Simulation summary

Crystal	Space group	System	Theory	Remark	Result
Al1 Pd8	I4/mmm	-	MGGAC	-	electronic DOS in a window of about ±0.4 eV centered on the Fermi energy 0.960 states/eV per atom
Cu1 Ga1 Mn1	P6₃/mmc	Fe substitutional on Cu, 1 in 12	BEEF-vdW	doubtful: it includes the strain energy of another functional's geometry	substitutional energy 0.10 eV